According to MS0, MgScIrSi (F4̄3m) has a mh* (harmonic average over directions) of 0.417 m_e.